First-principles data

Compound  Case  Theory  Remark  Result
InCl3/Si(100)-p(2×2), clean surface with buckled dimers  coverage 0.85 per nm², intact  RPBE-D3//r2SCAN+rVV10  the same calculation in r2SCAN+rVV10 missed its lab check; partly dissociated, with a bond stretched by over 18%; counts from the monomer, though the vapour can be largely dimers; at best metastable, as a reacted form is lower in r2SCAN+rVV10  adsorption energy (negative if bound) -2.95 eV
Ru(0001) with a quarter monolayer of atomic oxygen adsorbed at hcp hollows in a (2×2) arrangement  F atom (bonded to W, and to Ru of the surface; one of 2 alike) of intact adsorbed WF6, coverage 0.99 per nm²  RPBE ΔSCF on r2SCAN+rVV10 geometries  not checked against measurements; partly dissociated, with a bond stretched by over 18%; a bond of the surface opens  F 1s XPS chemical shift referenced to F bonded to W in the free WF6 molecule after addition of the adsorbate-free surface's work function -4.84 eV